{"formula": "Sn2Pt9Sc", "sg": "P4/mmm", "case": "substitutional In on the Sn site (In_Sn), 1-in-4 replacement", "xc": "GGA-PBEsol", "energy of substitution [eV]": 0.0}